Relaxed structures from a DFT study of Pt on Zn's site in MgZn3Se4 (P-43m)

They can include metastable forms and reference structures, such as a clean host or a free molecule. Learned potentials proposed many of the starting structures, and made any amorphous part.

A periodic cell (Mg12PtSe48Zn35, charge -2), relaxed in r2SCAN:
96
Lattice="5.7376 11.4751 5.7376 5.7376 5.7376 -11.4751 -5.7376 11.4751 -5.7376" pbc="T T T"
Se 1.523 15.679 -12.966
Se 4.251 12.924 -12.881
Se 4.269 18.702 -12.902
Mg 0.068 17.416 -11.834
Mg -0.019 11.496 -11.477
Zn 2.79 20.174 -11.517
Mg 5.729 22.963 -11.47
Zn 2.895 8.734 -11.435
Mg 5.677 11.421 -11.392
Zn 2.832 14.313 -11.433
Mg 5.717 17.242 -11.426
Mg 5.709 5.784 -11.344
Se -1.387 15.849 -10.113
Se 7.19 12.941 -9.996
Se 1.418 12.962 -9.974
Se 4.236 15.758 -9.989
Se 1.434 18.702 -10.049
Se 7.211 18.699 -9.974
Se 4.26 21.493 -10.003
Se 4.3 9.944 -9.912
Zn 3.255 6.031 -8.847
Zn 2.91 11.463 -8.687
Zn 0.034 8.613 -8.588
Zn -2.888 11.528 -8.583
Zn 5.717 14.346 -8.611
Zn -0.072 14.414 -8.646
Zn 2.811 17.247 -8.628
Zn 8.626 17.234 -8.56
Zn 5.715 20.097 -8.596
Zn 2.854 22.973 -8.623
Zn 5.741 25.801 -8.614
Pt 5.417 7.462 -8.459
Zn 8.52 11.422 -8.518
Se 7.112 9.922 -7.28
Se 1.391 10.134 -7.218
Se -1.516 13.033 -7.2
Se 4.247 12.952 -7.209
Se 7.191 15.746 -7.205
Se 1.438 15.767 -7.207
Se 4.241 18.689 -7.2
Se 10.01 18.717 -7.168
Se 1.446 21.495 -7.212
Se 7.184 21.515 -7.225
Se 4.246 24.435 -7.202
Se 3.754 7.144 -6.763
Zn 2.856 2.994 -5.774
Mg 0.079 5.726 -5.778
Mg 5.749 11.418 -5.809
Zn 8.56 14.273 -5.759
Zn 2.852 14.359 -5.761
Zn -2.844 8.653 -5.743
Mg -0.063 11.561 -5.734
Zn -2.922 14.422 -5.689
Mg -0.011 17.245 -5.724
Mg 5.732 17.225 -5.726
Zn 2.865 20.127 -5.725
Zn 2.648 8.865 -5.569
Se -1.425 10.006 -4.255
Se -4.178 12.89 -4.259
Se 7.141 12.918 -4.279
Se 1.445 12.979 -4.256
Se 9.989 15.627 -4.33
Se 4.26 15.742 -4.267
Se 1.472 18.706 -4.254
Se 7.205 18.73 -4.316
Se 1.377 7.245 -4.18
Se 4.233 10.113 -4.202
Se -1.473 15.791 -4.245
Se 4.262 21.505 -4.241
Zn 2.898 5.746 -2.942
Zn -2.864 5.751 -2.866
Zn 5.71 8.613 -2.899
Zn -2.829 11.468 -2.85
Zn -0.036 14.361 -2.851
Zn 2.891 17.233 -2.861
Zn 0.013 2.897 -2.832
Zn -0.056 8.605 -2.778
Zn 2.823 11.541 -2.803
Zn 5.756 14.371 -2.816
Zn 0.008 20.11 -2.841
Se 7.253 15.802 -1.578
Se 1.474 4.334 -1.47
Se 4.251 7.227 -1.47
Se 1.473 15.761 -1.462
Se -1.472 18.671 -1.494
Se 4.292 18.693 -1.456
Se 1.437 10.036 -1.423
Se 4.255 12.978 -1.425
Se 1.451 21.528 -1.438
Zn 2.842 8.608 0.019
Mg 5.747 11.507 0.025
Zn 2.868 14.383 0.045
Se 1.494 18.689 1.448
Se 4.264 10.023 1.478
Se 7.225 13.007 1.462
Se 4.299 15.78 1.473

A periodic cell (Mg6PtSe24Zn17, charge -2), relaxed in r2SCAN with forces of up to 0.17 eV/Å left:
48
Lattice="-5.7376 -5.7376 5.7376 -5.7376 5.7376 5.7376 -5.7376 0 -11.4751" pbc="T T T"
Mg -5.713 0.013 -11.386
Zn -8.602 -0.018 -8.487
Se -7.168 1.534 -7.326
Se -10.058 -1.481 -7.12
Mg -5.802 0.024 -5.86
Zn -8.564 2.797 -5.844
Zn -8.673 -2.947 -5.676
Mg -11.372 -0.28 -5.26
Se -7.168 -1.479 -4.318
Se -4.279 1.392 -4.301
Se -9.932 1.53 -4.253
Se -10.047 -4.247 -4.201
Pt -11.626 -1.794 -2.973
Zn -2.882 -0.084 -2.895
Zn -8.509 0.037 -2.903
Zn -11.47 2.862 -2.882
Zn -14.371 -0.037 -2.79
Se -4.268 -1.553 -1.483
Se -9.766 -1.429 -1.459
Se -12.985 1.524 -1.483
Se -7.123 1.499 -1.482
Se -9.983 4.262 -1.497
Mg -11.501 -0.116 -0.262
Zn -8.581 -2.987 -0.033
Mg -5.78 -0.102 -0.023
Zn -8.64 2.817 -0.025
Se -12.921 -1.483 1.361
Se -10.034 1.381 1.403
Se -7.255 -1.52 1.474
Se -1.506 -1.487 1.488
Se -4.372 1.333 1.506
Se -7.211 4.188 1.462
Zn -14.349 -0.015 2.734
Zn -11.476 -2.847 2.762
Zn -11.468 2.814 2.799
Zn -5.78 -2.835 2.926
Zn -8.593 0.007 2.898
Zn -5.79 2.784 2.938
Se -10.055 -1.509 4.207
Se -12.892 1.383 4.231
Se -7.237 -4.355 4.255
Se -4.342 4.243 4.302
Se -7.148 1.349 4.382
Zn -8.793 -3.09 5.655
Mg -11.451 -0.051 5.763
Zn -8.59 2.781 5.757
Se -7.702 -1.426 6.975
Se -10.086 1.496 7.256

A periodic cell (Mg6PtSe24Zn17, atomic moments summing to 1.5 μB), relaxed in r2SCAN:
48
Lattice="-5.7376 -5.7376 5.7376 -5.7376 5.7376 5.7376 -5.7376 0 -11.4751" pbc="T T T"
Se -7.198 1.524 -7.272
Se -9.974 -1.471 -7.168
Mg -5.722 0.045 -5.799
Zn -8.634 2.853 -5.763
Mg -11.497 -5.693 -5.677
Zn -8.581 -2.886 -5.712
Mg -11.495 -0.043 -5.71
Se -7.168 -1.438 -4.308
Se -10.009 1.438 -4.272
Se -12.945 4.258 -4.251
Se -10.024 -4.209 -4.204
Pt -11.473 -2.59 -2.859
Zn -8.561 0.001 -2.882
Zn -2.871 -0.02 -2.869
Zn -11.477 2.844 -2.868
Zn -5.768 2.869 -2.92
Se -7.18 -4.281 -1.48
Se -4.262 -1.49 -1.473
Se -12.946 1.438 -1.466
Se -7.194 1.48 -1.475
Se -10.009 4.261 -1.485
Se -9.833 -1.486 -1.37
Mg -11.459 -0.041 -0.025
Mg -5.745 -0.02 -0.009
Zn -8.62 2.86 -0.006
Zn -8.505 -2.925 0.085
Se -12.982 -1.467 1.433
Se -10.005 -4.283 1.472
Se -7.159 -1.47 1.524
Se -10.005 1.454 1.454
Se -4.296 1.454 1.48
Se -7.218 4.246 1.474
Zn -11.466 2.87 2.842
Zn -5.707 -2.872 2.916
Zn -14.353 0.009 2.87
Zn -8.607 -0.001 2.869
Zn -2.868 0.001 2.868
Zn -5.747 2.87 2.894
Se -10.055 -1.468 4.215
Se -7.21 -4.284 4.263
Se -7.207 1.454 4.284
Se -4.31 4.299 4.309
Zn -8.708 -2.926 5.65
Mg -11.471 -0.019 5.749
Zn -8.595 2.86 5.742
Se -7.372 -1.501 7.11
Se -10.013 1.473 7.213
Zn -8.643 -0.014 8.614

A periodic cell (Mg6PtSe24Zn17, charge +2, net moment 2 μB), relaxed in HSE06:
48
Lattice="-5.7376 -5.7376 5.7376 -5.7376 5.7376 5.7376 -5.7376 0 -11.4751" pbc="T T T"
Se -7.192 -1.448 -9.996
Se -9.975 -1.436 -7.23
Se -7.261 1.621 -7.197
Zn -8.486 -2.769 -5.845
Mg -5.689 0.058 -5.758
Zn -8.732 2.97 -5.628
Se -9.962 -4.118 -4.277
Se -7.149 -1.443 -4.307
Se -10.039 1.424 -4.256
Pt -11.479 -2.844 -2.864
Zn -8.551 -0.001 -2.936
Zn -2.87 -0.041 -2.871
Zn -11.477 2.878 -2.868
Zn -5.767 2.864 -2.85
Zn -14.401 -0.002 -2.801
Se -7.152 -4.257 -1.469
Se -9.954 -1.6 -1.451
Se -4.26 -1.48 -1.459
Se -12.915 1.427 -1.48
Se -7.243 1.445 -1.472
Se -10.024 4.291 -1.478
Mg -11.491 -0.033 0.015
Mg -5.75 -0.018 -0.025
Zn -8.62 2.872 -0.007
Zn -8.49 -2.991 0.119
Se -9.998 1.433 1.434
Se -10.018 -4.268 1.506
Se -7.188 -1.462 1.48
Se -12.979 -1.437 1.496
Se -4.324 1.478 1.466
Se -7.216 4.255 1.458
Zn -5.707 -2.875 2.848
Zn -2.901 0.017 2.78
Zn -11.416 2.865 2.844
Zn -8.607 -0.005 2.869
Zn -5.796 2.863 2.891
Zn -14.313 0.019 2.957
Se -7.196 -4.269 4.229
Se -10.027 -1.461 4.258
Se -7.214 1.431 4.303
Se -4.332 4.294 4.307
Zn -8.723 -2.995 5.615
Mg -5.728 -0.036 5.726
Zn -8.594 2.871 5.74
Mg -5.789 -5.68 5.758
Mg -11.467 -0.017 5.763
Se -7.267 -1.606 7.196
Se -9.97 1.445 7.207

A periodic cell (Mg6PtSe24Zn17, charge +1, net moment 3 μB), relaxed in HSE06:
48
Lattice="-5.7376 -5.7376 5.7376 -5.7376 5.7376 5.7376 -5.7376 0 -11.4751" pbc="T T T"
Se -7.23 1.469 -7.205
Zn -8.576 -2.824 -5.764
Mg -11.46 0.008 -5.748
Mg -5.697 0.001 -5.736
Zn -8.641 2.912 -5.711
Se -9.99 -4.263 -4.265
Se -7.188 -1.458 -4.283
Se -10.012 1.466 -4.274
Pt -11.479 -2.865 -2.865
Zn -8.567 0.03 -2.913
Zn -2.87 -0.012 -2.869
Zn -11.477 2.872 -2.869
Zn -5.735 2.866 -2.857
Se -7.186 -4.267 -1.473
Se -9.986 -1.468 -1.474
Se -4.269 -1.47 -1.467
Se -12.943 1.467 -1.462
Se -7.208 1.464 -1.466
Se -10.008 4.261 -1.467
Zn -8.57 -2.914 0.028
Mg -11.495 0.008 0.012
Mg -5.739 -0.008 -0.008
Mg -0.044 0.002 0.001
Zn -8.604 2.863 0.006
Se -10.008 -4.265 1.476
Se -12.942 -1.464 1.472
Se -7.208 -1.465 1.461
Se -10.003 1.453 1.458
Se -4.29 1.471 1.472
Se -7.209 4.267 1.467
Zn -2.9 -0.025 2.821
Zn -5.741 -2.873 2.856
Zn -14.317 -0.023 2.916
Zn -8.607 -0.006 2.868
Zn -11.452 2.866 2.86
Zn -5.761 2.867 2.876
Se -7.206 -4.265 4.261
Se -10.008 -1.463 4.276
Se -4.275 -1.464 4.267
Se -7.211 1.453 4.278
Se -4.292 4.28 4.284
Zn -8.645 -2.914 5.707
Mg -11.477 -0.008 5.747
Zn -8.611 2.863 5.729
Se -7.231 -1.47 7.212
Se -10.006 1.464 7.202
Se -7.208 4.26 7.205
Zn -8.648 0.029 8.65

A periodic cell (Mg6PtSe24Zn17, net moment 2 μB), relaxed in HSE06 with forces of up to 0.17 eV/Å left:
48
Lattice="-5.7376 -5.7376 5.7376 -5.7376 5.7376 5.7376 -5.7376 0 -11.4751" pbc="T T T"
Se -7.211 -1.418 -9.988
Se -7.358 1.517 -7.123
Zn -8.501 -2.809 -5.812
Mg -5.733 0.077 -5.785
Mg -11.483 -5.662 -5.69
Mg -11.495 -0.053 -5.68
Zn -8.713 2.925 -5.668
Se -9.846 -4.23 -4.358
Se -7.145 -1.433 -4.3
Se -12.932 -1.545 -4.184
Se -10.049 1.456 -4.242
Pt -11.473 -3.137 -2.879
Zn -8.606 -0.032 -2.895
Zn -2.869 -0.002 -2.868
Zn -11.475 2.9 -2.87
Zn -5.731 2.855 -2.871
Zn -14.35 -0.029 -2.841
Se -10.028 -1.548 -1.552
Se -7.166 -4.26 -1.467
Se -4.267 -1.466 -1.461
Se -12.902 1.457 -1.498
Se -7.225 1.458 -1.483
Se -10.005 4.319 -1.485
Mg -11.462 -0.053 -0.055
Zn -8.597 -2.865 -0.023
Mg -5.753 0.001 -0.012
Zn -8.62 2.88 -0.02
Se -10.013 1.442 1.425
Se -9.991 -4.259 1.457
Se -12.923 -1.472 1.462
Se -7.208 -1.464 1.464
Se -4.311 1.476 1.467
Se -7.212 4.27 1.464
Zn -11.448 2.867 2.843
Zn -5.746 -2.879 2.872
Zn -14.286 0.016 2.861
Zn -8.609 0.005 2.869
Zn -2.924 0.022 2.88
Zn -5.766 2.866 2.893
Se -7.223 -4.257 4.282
Se -10.011 -1.463 4.275
Se -4.293 -1.467 4.278
Se -7.204 1.441 4.313
Se -4.336 4.304 4.3
Zn -8.621 -2.863 5.76
Mg -11.466 0.002 5.753
Zn -8.595 2.881 5.757
Se -9.993 1.461 7.221

A periodic cell (Mg6PtSe24Zn17, charge -1, net moment 1 μB), relaxed in HSE06 with forces of up to 0.14 eV/Å left:
48
Lattice="-5.7376 -5.7376 5.7376 -5.7376 5.7376 5.7376 -5.7376 0 -11.4751" pbc="T T T"
Zn -8.569 0.077 -8.559
Se -7.164 1.628 -7.248
Se -9.971 -1.421 -7.146
Mg -5.731 0.077 -5.829
Zn -8.622 -2.922 -5.677
Mg -11.532 -0.06 -5.671
Zn -8.647 2.831 -5.734
Mg -11.422 -5.674 -5.645
Se -7.141 -1.442 -4.331
Se -10.043 -4.179 -4.197
Se -10.039 1.424 -4.243
Zn -8.537 -0.018 -2.898
Zn -2.86 -0.025 -2.851
Zn -11.487 2.879 -2.866
Pt -11.621 -2.194 -2.552
Se -4.281 -1.484 -1.464
Se -12.975 1.491 -1.496
Se -7.175 1.489 -1.479
Se -10 4.287 -1.491
Se -9.704 -1.45 -1.291
Mg -11.591 -0.213 -0.24
Mg -5.757 -0.019 -0.008
Zn -8.664 2.827 -0.012
Zn -8.44 -2.978 0.097
Se -10.114 1.384 1.36
Se -9.989 -4.298 1.473
Se -12.97 -1.495 1.454
Se -7.161 -1.453 1.542
Se -1.481 -1.435 1.48
Se -4.319 1.441 1.482
Se -7.23 4.238 1.456
Zn -11.471 -2.852 2.832
Zn -14.375 0.047 2.779
Zn -8.664 0.04 2.826
Zn -11.451 2.843 2.812
Zn -5.775 2.856 2.898
Zn -5.713 -2.828 2.961
Se -10.019 -1.466 4.248
Se -12.885 1.416 4.242
Se -7.198 -4.295 4.297
Se -7.236 1.442 4.3
Se -4.341 4.268 4.308
Zn -8.673 -2.924 5.715
Mg -11.472 -0.034 5.753
Zn -8.618 2.87 5.771
Se -7.403 -1.458 7.183
Se -10.074 1.497 7.225
Zn -8.687 0.011 8.635

A periodic cell (Mg6PtSe24Zn17, charge -2), relaxed in HSE06:
48
Lattice="-5.7376 -5.7376 5.7376 -5.7376 5.7376 5.7376 -5.7376 0 -11.4751" pbc="T T T"
Zn -8.578 0.116 -8.522
Se -7.121 1.631 -7.309
Se -9.995 -1.397 -7.14
Mg -5.818 0.094 -5.812
Zn -8.542 2.87 -5.814
Mg -11.405 -5.665 -5.662
Zn -8.631 -2.918 -5.691
Se -10.067 1.598 -4.362
Se -7.221 -1.433 -4.317
Se -10.052 -4.163 -4.193
Se -4.298 1.408 -4.21
Zn -9.189 -0.394 -3.239
Zn -5.761 -2.866 -2.923
Zn -11.501 2.948 -2.886
Zn -2.884 -0.031 -2.825
Zn -5.777 2.898 -2.833
Pt -11.24 -1.821 -2.661
Se -7.275 1.486 -1.567
Se -13 1.554 -1.535
Se -10.027 4.329 -1.478
Se -4.334 -1.458 -1.447
Se -9.521 -1.364 -1.037
Mg -11.584 -0.184 -0.364
Mg -5.852 0.071 -0.056
Zn -8.634 2.822 -0.061
Zn -8.435 -3.104 0.164
Se -10.139 1.444 1.35
Se -12.922 -1.441 1.422
Se -7.153 -1.451 1.541
Se -1.509 -1.388 1.46
Se -4.322 1.466 1.462
Se -7.246 4.272 1.453
Zn -14.387 0.031 2.755
Zn -8.69 0.058 2.778
Zn -5.754 2.91 2.866
Zn -5.71 -2.801 2.966
Se -12.883 1.386 4.238
Se -7.27 1.513 4.228
Se -7.193 -4.282 4.294
Se -9.97 -1.46 4.264
Mg -11.453 -0.041 5.741
Mg -5.808 0.058 5.747
Zn -8.634 2.911 5.75
Zn -8.593 -2.885 5.774
Se -7.273 -1.379 7.178
Se -10.077 1.527 7.201
Zn -8.647 0.047 8.57
Se -10.035 -1.418 10

A periodic cell (Mg6PtSe24Zn17, charge +4), relaxed in HSE06:
48
Lattice="-5.7376 -5.7376 5.7376 -5.7376 5.7376 5.7376 -5.7376 0 -11.4751" pbc="T T T"
Se -7.249 1.583 -7.313
Zn -8.492 -2.713 -5.828
Mg -5.664 0.028 -5.734
Zn -8.744 3.022 -5.627
Se -7.164 -1.436 -4.276
Se -10.035 1.459 -4.276
Se -12.938 4.253 -4.267
Se -13.002 -1.567 -4.164
Se -10.006 -4.136 -4.127
Zn -8.479 0.127 -2.993
Zn -2.879 -0.02 -2.863
Zn -11.486 2.882 -2.855
Pt -11.495 -2.813 -2.841
Zn -5.751 2.878 -2.82
Zn -14.482 0.113 -2.726
Se -9.965 -1.564 -1.55
Se -7.162 -4.237 -1.483
Se -4.266 -1.458 -1.458
Se -12.939 1.462 -1.437
Se -7.235 1.48 -1.44
Se -10.032 4.256 -1.448
Mg -5.749 -0.011 -0.021
Mg -0.097 0.028 0.019
Zn -8.614 2.875 0.044
Mg -11.514 0.023 0.052
Zn -8.465 -3.027 0.15
Se -10.038 -4.248 1.508
Se -12.959 -1.445 1.493
Se -7.212 -1.447 1.471
Se -9.992 1.433 1.454
Se -4.327 1.504 1.498
Se -7.224 4.28 1.474
Zn -2.978 -0.091 2.702
Zn -5.735 -2.869 2.834
Zn -11.396 2.876 2.848
Zn -8.609 0.005 2.876
Zn -5.829 2.882 2.903
Zn -14.261 -0.081 3.05
Se -7.194 -4.251 4.244
Se -10.012 -1.44 4.281
Se -4.278 -1.446 4.269
Se -7.228 1.437 4.298
Se -4.337 4.304 4.302
Zn -8.761 -3.024 5.6
Mg -5.722 0.022 5.709
Zn -8.614 2.872 5.707
Mg -11.48 -0.012 5.775
Se -9.989 1.473 7.193

A periodic cell (Mg6PtSe24Zn17, charge +3, net moment 1 μB), relaxed in HSE06:
48
Lattice="-5.7376 -5.7376 5.7376 -5.7376 5.7376 5.7376 -5.7376 0 -11.4751" pbc="T T T"
Se -7.202 -1.469 -9.994
Se -7.301 1.597 -7.307
Se -10.012 -1.458 -7.193
Zn -8.469 -2.732 -5.822
Mg -5.664 0.07 -5.797
Mg -11.481 -0.032 -5.72
Zn -8.739 3.002 -5.647
Se -7.114 -1.419 -4.317
Se -10.032 1.449 -4.281
Se -9.912 -4.136 -4.148
Se -13.042 -1.576 -4.134
Zn -8.472 0.094 -3.007
Pt -11.479 -2.857 -2.864
Zn -2.865 -0.023 -2.866
Zn -11.473 2.883 -2.865
Zn -5.727 2.862 -2.841
Zn -14.48 0.099 -2.72
Se -9.914 -1.581 -1.594
Se -4.253 -1.469 -1.466
Se -7.223 1.471 -1.466
Se -10.008 4.268 -1.471
Se -12.917 1.453 -1.448
Mg -11.472 -0.033 -0.01
Mg -5.751 -0.023 -0.035
Zn -8.605 2.87 0.02
Zn -8.462 -3.018 0.099
Mg -0.069 0.07 0.069
Se -9.987 1.415 1.428
Se -10.01 -4.258 1.482
Se -12.936 -1.462 1.468
Se -7.206 -1.46 1.461
Se -4.353 1.479 1.486
Se -7.215 4.265 1.473
Zn -2.987 -0.071 2.73
Zn -5.74 -2.873 2.847
Zn -11.383 2.87 2.829
Zn -8.603 -0.009 2.871
Zn -5.82 2.87 2.913
Zn -14.218 -0.075 3.019
Se -7.196 -4.256 4.262
Se -10.003 -1.459 4.282
Se -7.219 1.416 4.313
Se -12.852 1.481 4.256
Se -4.36 4.318 4.327
Zn -8.744 -3.016 5.643
Zn -8.599 2.871 5.721
Mg -11.458 -0.023 5.78
Se -9.986 1.474 7.207

A periodic cell (Mg6PtSe24Zn17, charge +2), relaxed in HSE06 with forces of up to 0.11 eV/Å left:
48
Lattice="-5.7376 -5.7376 5.7376 -5.7376 5.7376 5.7376 -5.7376 0 -11.4751" pbc="T T T"
Se -7.214 -1.438 -9.978
Se -7.375 1.625 -7.301
Se -10.018 -1.471 -7.167
Mg -5.693 0.131 -5.864
Zn -8.447 -2.76 -5.807
Mg -11.516 -0.092 -5.658
Zn -8.769 2.976 -5.667
Mg -11.522 -5.61 -5.612
Se -7.076 -1.393 -4.355
Se -10.051 1.436 -4.273
Se -9.834 -4.12 -4.167
Se -13.081 -1.599 -4.093
Zn -8.488 0.047 -3.007
Pt -11.48 -2.925 -2.881
Zn -2.867 -0.012 -2.869
Zn -11.477 2.889 -2.868
Zn -5.727 2.858 -2.865
Zn -14.473 0.053 -2.729
Se -9.888 -1.614 -1.644
Se -4.254 -1.475 -1.474
Se -12.904 1.439 -1.463
Se -7.229 1.468 -1.488
Se -10.001 4.298 -1.494
Mg -11.444 -0.094 -0.079
Zn -8.479 -2.991 0.039
Mg -5.77 -0.028 -0.048
Zn -8.618 2.875 -0.001
Se -12.933 -1.477 1.434
Se -9.998 1.396 1.395
Se -10.003 -4.257 1.452
Se -7.212 -1.469 1.455
Se -4.391 1.464 1.479
Se -7.221 4.261 1.474
Zn -3.009 -0.042 2.775
Zn -11.387 2.868 2.802
Zn -5.749 -2.875 2.866
Zn -8.609 -0.009 2.868
Zn -5.823 2.865 2.931
Zn -14.197 -0.05 2.969
Se -7.21 -4.253 4.288
Se -10.007 -1.469 4.281
Se -7.217 1.396 4.339
Se -12.821 1.468 4.257
Se -4.406 4.342 4.355
Zn -8.735 -2.987 5.698
Zn -8.593 2.876 5.737
Mg -11.446 -0.027 5.787
Se -9.989 1.474 7.224

A periodic cell (Mg6PtSe24Zn17), relaxed in HSE06 with forces of up to 0.17 eV/Å left:
48
Lattice="-5.7376 -5.7376 5.7376 -5.7376 5.7376 5.7376 -5.7376 0 -11.4751" pbc="T T T"
Se -7.187 -1.386 -9.973
Zn -8.594 0.135 -8.593
Se -9.941 -1.422 -7.217
Se -7.313 1.7 -7.123
Zn -8.441 -2.822 -5.864
Mg -5.744 0.14 -5.81
Mg -11.473 -5.594 -5.663
Mg -11.505 -0.126 -5.688
Zn -8.777 2.92 -5.612
Se -9.9 -4.039 -4.349
Se -7.119 -1.425 -4.328
Se -10.073 1.378 -4.213
Pt -11.479 -2.889 -2.869
Zn -14.331 -0.129 -2.874
Zn -8.622 -0.131 -2.864
Zn -2.87 -0.044 -2.869
Zn -11.475 2.884 -2.87
Zn -5.806 2.86 -2.902
Se -7.14 -4.263 -1.454
Se -12.879 1.38 -1.527
Se -7.256 1.43 -1.496
Se -10.028 4.351 -1.5
Se -9.916 -1.686 -1.394
Se -4.261 -1.488 -1.447
Zn -8.639 2.885 -0.051
Mg -11.45 -0.125 -0.048
Mg -5.764 -0.013 -0.022
Zn -8.482 -2.935 0.124
Se -10.016 1.434 1.402
Se -7.217 4.247 1.448
Se -10.006 -4.279 1.501
Se -7.147 -1.459 1.531
Se -13.012 -1.424 1.481
Se -4.338 1.472 1.453
Zn -11.436 2.865 2.831
Zn -5.668 -2.877 2.9
Zn -8.609 0.021 2.869
Zn -14.356 0.132 2.859
Zn -5.779 2.863 2.905
Se -7.208 -4.279 4.234
Se -10.069 -1.458 4.209
Se -7.201 1.433 4.337
Se -4.364 4.315 4.328
Zn -8.733 -2.938 5.612
Mg -11.454 -0.013 5.762
Zn -8.575 2.888 5.787
Se -7.303 -1.687 7.132
Se -9.958 1.43 7.232

A periodic cell (Mg6PtSe24Zn17, charge +1, net moment 1 μB), relaxed in HSE06:
48
Lattice="-5.7376 -5.7376 5.7376 -5.7376 5.7376 5.7376 -5.7376 0 -11.4751" pbc="T T T"
Se -7.194 -1.394 -9.985
Se -9.977 -1.435 -7.234
Se -7.377 1.649 -7.092
Zn -8.426 -2.766 -5.895
Mg -5.725 0.113 -5.772
Mg -11.493 -5.627 -5.703
Mg -11.48 -0.086 -5.702
Zn -8.789 2.975 -5.582
Se -9.834 -4.099 -4.389
Se -7.13 -1.423 -4.317
Se -12.939 -1.655 -4.212
Se -10.073 1.419 -4.224
Pt -11.475 -3.154 -2.874
Zn -8.606 -0.064 -2.912
Zn -2.869 -0.021 -2.869
Zn -11.476 2.912 -2.869
Zn -5.77 2.86 -2.851
Zn -14.35 -0.064 -2.825
Se -7.139 -4.249 -1.459
Se -10.02 -1.653 -1.522
Se -4.257 -1.48 -1.459
Se -12.879 1.419 -1.516
Se -7.264 1.436 -1.487
Se -10.022 4.345 -1.488
Mg -11.475 -0.085 -0.032
Mg -5.759 -0.01 -0.029
Zn -8.632 2.884 -0.026
Zn -8.541 -2.933 0.052
Se -10.007 1.424 1.413
Se -10.006 -4.254 1.497
Se -7.195 -1.464 1.47
Se -12.975 -1.437 1.5
Se -4.339 1.485 1.458
Se -7.221 4.256 1.46
Zn -2.906 0.077 2.836
Zn -11.421 2.867 2.831
Zn -5.706 -2.876 2.851
Zn -8.608 0.001 2.869
Zn -14.306 0.074 2.905
Zn -5.793 2.864 2.905
Se -7.208 -4.252 4.24
Se -10.023 -1.464 4.269
Se -7.208 1.423 4.326
Se -4.352 4.313 4.316
Zn -8.676 -2.935 5.684
Mg -11.46 -0.008 5.769
Zn -8.582 2.886 5.762
Se -9.952 1.437 7.224

A periodic cell (Mg6PtSe24Zn17, charge +4), relaxed in DD-RSH-CAM with forces of up to 0.12 eV/Å left:
48
Lattice="-5.7376 -5.7376 5.7376 -5.7376 5.7376 5.7376 -5.7376 0 -11.4751" pbc="T T T"
Se -7.23 1.582 -7.317
Zn -8.493 -2.716 -5.826
Mg -5.657 0.028 -5.733
Zn -8.742 3.019 -5.628
Se -7.153 -1.428 -4.289
Se -10.041 1.448 -4.284
Se -12.928 4.259 -4.271
Se -12.987 -1.572 -4.169
Se -10.028 -4.133 -4.122
Zn -8.478 0.126 -2.995
Zn -2.879 -0.014 -2.864
Zn -11.486 2.874 -2.855
Pt -11.496 -2.807 -2.838
Zn -5.754 2.881 -2.813
Zn -14.482 0.11 -2.725
Se -7.148 -4.24 -1.482
Se -9.977 -1.567 -1.546
Se -4.272 -1.446 -1.45
Se -12.934 1.45 -1.429
Se -7.232 1.471 -1.429
Se -10.041 4.263 -1.444
Mg -5.748 -0.009 -0.019
Mg -0.103 0.028 0.018
Zn -8.615 2.878 0.044
Zn -8.464 -3.033 0.15
Mg -11.515 0.02 0.053
Se -9.997 1.423 1.442
Se -10.05 -4.249 1.503
Se -12.953 -1.44 1.485
Se -7.207 -1.438 1.459
Se -4.341 1.501 1.496
Se -7.219 4.292 1.467
Zn -2.981 -0.09 2.699
Zn -5.731 -2.867 2.827
Zn -11.39 2.879 2.843
Zn -8.609 0.005 2.875
Zn -5.834 2.885 2.909
Zn -14.26 -0.08 3.051
Se -7.181 -4.253 4.249
Se -10.017 -1.43 4.292
Se -4.285 -1.442 4.277
Se -7.223 1.425 4.309
Se -4.348 4.313 4.314
Zn -8.761 -3.03 5.599
Mg -5.72 0.02 5.708
Zn -8.613 2.874 5.707
Mg -11.481 -0.01 5.774
Se -9.991 1.462 7.182

A periodic cell (Mg6PtSe24Zn17, charge +3, net moment 1 μB), relaxed in DD-RSH-CAM:
48
Lattice="-5.7376 -5.7376 5.7376 -5.7376 5.7376 5.7376 -5.7376 0 -11.4751" pbc="T T T"
Se -7.193 -1.462 -9.998
Se -7.29 1.599 -7.306
Se -10.019 -1.453 -7.186
Zn -8.466 -2.731 -5.823
Mg -5.659 0.071 -5.797
Mg -11.48 -0.035 -5.72
Zn -8.742 3.002 -5.645
Se -7.102 -1.41 -4.329
Se -10.04 1.437 -4.288
Se -9.921 -4.134 -4.148
Se -13.027 -1.579 -4.13
Zn -8.471 0.093 -3.01
Pt -11.48 -2.863 -2.865
Zn -2.864 -0.018 -2.866
Zn -11.473 2.878 -2.865
Zn -5.73 2.864 -2.834
Zn -14.481 0.098 -2.718
Se -9.93 -1.585 -1.597
Se -4.258 -1.46 -1.459
Se -7.22 1.461 -1.456
Se -10.017 4.275 -1.467
Se -12.909 1.442 -1.44
Mg -11.473 -0.036 -0.009
Mg -5.751 -0.022 -0.034
Zn -8.606 2.872 0.019
Zn -8.464 -3.021 0.097
Mg -0.073 0.071 0.069
Se -7.202 -1.452 1.449
Se -9.992 1.404 1.416
Se -10.02 -4.26 1.477
Se -12.929 -1.457 1.46
Se -4.366 1.475 1.482
Se -7.209 4.275 1.466
Zn -2.99 -0.07 2.728
Zn -5.738 -2.871 2.84
Zn -11.378 2.872 2.825
Zn -8.603 -0.01 2.871
Zn -5.824 2.871 2.917
Zn -14.216 -0.073 3.021
Se -7.185 -4.258 4.268
Se -10.008 -1.45 4.294
Se -7.214 1.405 4.325
Se -12.84 1.477 4.259
Se -4.372 4.327 4.338
Zn -8.743 -3.02 5.645
Zn -8.598 2.874 5.722
Mg -11.458 -0.022 5.779
Se -9.989 1.464 7.197
